Calculated properties

ordered In0.25Ga0.75Sb0.5As0.5 (P3m1, no. 156) was studied in r2SCAN meta-GGA, where its mass density equals 5.448 g/cc, its average nearest-neighbor distance equals 2.573 Å, its cell parameter a equals 4.237 Å, its c lattice constant equals 14.06 Å and its average nearest-neighbor distance at the 4-coordinate Sb site equals 2.671 Å.

Within HSE06+D3, carbon ditelluride (Pnma, no. 62) is found to have a mass density of 3.871 g/cc, an average nearest-neighbor distance of 1.898 Å, a lattice parameter b of 7.555 Å, a c lattice constant of 6.482 Å and a mean distance between the Te site and its first-shell neighbors of 1.898 Å.

Ru3Co2NiAl2 (P4/mmm) was studied in DFT (PBEsol), where its mass density equals 9.097 g/cc, its average nearest-neighbor distance equals 2.502 Å, its cell parameter a equals 2.710 Å, its c lattice constant equals 13.26 Å and its average nearest-neighbor distance at the 12-coordinate Co site equals 2.589 Å.

Nd2NiO4 (neodymium nickel oxide) (I4/mmm, no. 139) was studied in DFT (PBEsol), where its mass density equals 7.865 g/cc, its average nearest-neighbor distance equals 2.123 Å, its cell parameter a equals 3.826 Å, its c lattice constant equals 11.86 Å and its average nearest-neighbor distance at the 4-coordinate Ni site equals 1.913 Å. Experiment gives it a = 3.81, c = 12.31 Å (K2MgF4 type).

Ag3NbS3Se (R3m, no. 160) was studied in HSE06 hybrid DFT, where its mass density equals 4.222 g/cc, its average nearest-neighbor distance equals 2.416 Å, its cell parameter a equals 8.796 Å, its c lattice constant equals 10.42 Å and its average nearest-neighbor distance at the 6-coordinate Ag site equals 2.744 Å.

Within r2SCAN meta-GGA, magnesium hexafluorostannate (P4/mmm, no. 123) (P4/mmm order with 33% unlike pairs) is found to have a mass density of 3.325 g/cc and an average nearest-neighbor distance of 1.958 Å.

Within r2SCAN meta-GGA, Ni5PbSi (P4/mmm) is found to have a mass density of 9.779 g/cc, an average nearest-neighbor distance of 2.380 Å, a cell parameter a of 3.746 Å, a c lattice constant of 6.399 Å and an average nearest-neighbor distance at the 12-coordinate Pb site of 2.667 Å.

Ca2FeTaO6 (P4/mmm) was studied in r2SCAN meta-GGA, where its mass density equals 5.605 g/cc, its average nearest-neighbor distance equals 2.078 Å, its cell parameter a equals 3.916 Å, its c lattice constant equals 7.980 Å and its average nearest-neighbor distance at the 12-coordinate Ca site equals 2.802 Å.

Within r²SCAN+D3(BJ), Pt3PdSe8 (platinum palladium selenide) (P2/m, no. 10) is found to have a mass density of 8.172 g/cc and an average nearest-neighbor distance of 2.506 Å.

Within r2SCAN meta-GGA, LaIr2Ga2 intermetallic (P4/nmm, no. 129) is found to have a mass density of 11.63 g/cc, an average nearest-neighbor distance of 2.658 Å, a cell parameter a of 4.311 Å, a c lattice constant of 10.18 Å and a mean distance between the Ir site and its first-shell neighbors of 2.512 Å.

InNi4 intermetallic (Immm, no. 71) was studied in r2SCAN meta-GGA, where its mass density equals 9.382 g/cc, its average nearest-neighbor distance equals 2.459 Å, its cell parameter a equals 2.837 Å, its lattice parameter b equals 3.205 Å, its c lattice constant equals 13.61 Å and its average nearest-neighbor distance at the 12-coordinate In site equals 2.715 Å.

ordered HgSe0.5Te0.5 (Pmmn, no. 59) was studied in r2SCAN meta-GGA, where its mass density equals 9.682 g/cc, its average nearest-neighbor distance equals 2.886 Å, its cell parameter a equals 4.152 Å, its lattice parameter b equals 5.989 Å, its c lattice constant equals 8.385 Å and its average nearest-neighbor distance at the 6-coordinate Hg site equals 2.966 Å.

Within r2SCAN meta-GGA, Mn2Cd5Ga intermetallic (Pbam, no. 55) is found to have a mass density of 8.130 g/cc, an average nearest-neighbor distance of 2.886 Å, a cell parameter a of 6.020 Å, a lattice parameter b of 12.08 Å, a c lattice constant of 4.166 Å and an average nearest-neighbor distance at the 12-coordinate Cd site of 3.002 Å.

Within r2SCAN meta-GGA, PbFe2Cl6 (lead iron chloride) (P-31m, no. 162) is found to have a mass density of 4.006 g/cc, an average nearest-neighbor distance of 2.513 Å, a cell parameter a of 6.384 Å, a c lattice constant of 6.242 Å and an average nearest-neighbor distance at the 6-coordinate Fe site of 2.464 Å.

Within DFT (PBEsol), scandium oxide (P6_3/mmc, no. 194) is found to have a mass density of 3.793 g/cc, an average nearest-neighbor distance of 2.052 Å, a cell parameter a of 3.395 Å, a c lattice constant of 12.10 Å and a mean distance between the Sc site and its first-shell neighbors of 2.099 Å. In experiments on Sc2O3 (body-centred cubic, Ia-3), the density is 3.864 g/cm³.

Within r2SCAN meta-GGA, Sc3Ir2Mg3 (P-62m) is found to have a mass density of 6.222 g/cc, an average nearest-neighbor distance of 2.833 Å, a cell parameter a of 7.522 Å, a c lattice constant of 3.226 Å and an average nearest-neighbor distance at the 12-coordinate Mg site of 3.113 Å.

ZnTiO3 (Pnma) was studied in HSE06 hybrid DFT, where its mass density equals 5.421 g/cc, its average nearest-neighbor distance equals 1.961 Å, its cell parameter a equals 5.196 Å, its lattice parameter b equals 7.475 Å, its c lattice constant equals 5.086 Å and its average nearest-neighbor distance at the 8-coordinate Zn site equals 2.337 Å. Measurements on ZnTiO3 (R-3) find a density of 5.12 g/cm³ (298 K).

zirconium disulfide (R-3m, no. 166) was studied in r²SCAN+rVV10, where its mass density equals 3.723 g/cc, its average nearest-neighbor distance equals 2.566 Å, its cell parameter a equals 3.676 Å, its c lattice constant equals 35.52 Å and its average nearest-neighbor distance at the 6-coordinate Zr site equals 2.566 Å. Experiment gives ZrS2 (C6 (CdI2 type), P-3m1) a density of 3.87 g/cm³ (298 K).

Within r²SCAN+rVV10, tin selenide (P4/nmm, no. 129) is found to have a mass density of 5.888 g/cc, an average nearest-neighbor distance of 2.852 Å, a cell parameter a of 5.091 Å, a c lattice constant of 4.302 Å and an average nearest-neighbor distance at the 4-coordinate Se site of 2.852 Å. In experiments on SnSe (Pnma), the density is 6.18 g/cm³ (theoretical (fully dense) density).

CoCu3In4 (P4/mmm) was studied in r2SCAN meta-GGA, where its mass density equals 8.968 g/cc, its average nearest-neighbor distance equals 2.771 Å, its cell parameter a equals 3.298 Å, its c lattice constant equals 12.07 Å and its average nearest-neighbor distance at the 14-coordinate In site equals 2.960 Å.

Within r2SCAN meta-GGA, Sc3FeO6 (Cmc21) (spins alternating (001) planes) is found to have a mass density of 4.277 g/cc and an average nearest-neighbor distance of 1.976 Å.

Within r2SCAN meta-GGA, ordered InSb0.5As0.5 (P-6m2, no. 187) is found to have a mass density of 6.830 g/cc, an average nearest-neighbor distance of 2.918 Å, a cell parameter a of 4.099 Å, a c lattice constant of 21.37 Å and a mean distance between the In site and its first-shell neighbors of 3.010 Å.

Sr2Pd3ZnGe4 (P-4m2) was studied in r2SCAN meta-GGA, where its mass density equals 7.114 g/cc, its average nearest-neighbor distance equals 2.704 Å, its cell parameter a equals 4.378 Å, its c lattice constant equals 10.36 Å and its mean distance between the Pd site and its first-shell neighbors equals 2.549 Å.

Cu2Al2Se3Te (Pm) was studied in rev-vdW-DF2, where its mass density equals 4.751 g/cc, its average nearest-neighbor distance equals 2.423 Å, its cell parameter a equals 6.807 Å, its lattice parameter b equals 3.840 Å, its c lattice constant equals 7.333 Å and its β (conventional cell) equals 95.83 deg.

Within r2SCAN meta-GGA, Li2HPSe4 (P1) is found to have a mass density of 3.424 g/cc, an average nearest-neighbor distance of 2.102 Å, a cell parameter a of 5.750 Å, a lattice parameter b of 5.773 Å, a c lattice constant of 6.573 Å and an average nearest-neighbor distance at the 4-coordinate Li site of 2.606 Å.

Within r2SCAN meta-GGA, ScInGaCoO6 (R3, no. 146) is found to have a mass density of 6.053 g/cc, an average nearest-neighbor distance of 1.960 Å, a cell parameter a of 5.123 Å, a c lattice constant of 13.92 Å and an average nearest-neighbor distance at the 6-coordinate Co site of 1.930 Å.

Within DFT (PBEsol), Ca2CrO4 (I4/mmm) (spins alternating (110) planes) is found to have a mass density of 4.074 g/cc and an average nearest-neighbor distance of 1.986 Å.

Within r2SCAN meta-GGA, CuSiPS (R3m, no. 160) is found to have a mass density of 3.636 g/cc, an average nearest-neighbor distance of 2.159 Å, a cell parameter a of 3.671 Å, a c lattice constant of 18.16 Å and an average nearest-neighbor distance at the 4-coordinate P site of 2.291 Å.

W2Ru7Ir intermetallic (P3m1, no. 156) was studied in DFT (PBEsol), where its mass density equals 15.16 g/cc, its average nearest-neighbor distance equals 2.650 Å, its cell parameter a equals 2.722 Å, its c lattice constant equals 21.63 Å and its average nearest-neighbor distance at the 12-coordinate Ir site equals 2.718 Å.

Cs2SiH6 (Fm-3m, no. 225) (-2% uniaxial strain along [001]) was studied in HSE06 hybrid DFT, where its mass density equals 3.230 g/cc, its average nearest-neighbor distance equals 1.926 Å, its minimum distance from Si to its nearest neighbors equals 1.605 Å, its longest Si bond length in the first coordination shell equals 1.607 Å and its mean lateral strain ε_lat equals 0.583 %.

Within r2SCAN meta-GGA, Ga2B6N5P3 (P3m1) is found to have a mass density of 4.002 g/cc, an average nearest-neighbor distance of 1.718 Å, a cell parameter a of 2.976 Å, a c lattice constant of 19.88 Å and a mean distance between the Ga site and its first-shell neighbors of 1.887 Å.

Within r2SCAN meta-GGA, SbSeO (I4/mmm, no. 139) is found to have a mass density of 6.272 g/cc, an average nearest-neighbor distance of 2.305 Å, a cell parameter a of 3.874 Å, a c lattice constant of 15.30 Å and a mean distance between the Se site and its first-shell neighbors of 2.341 Å.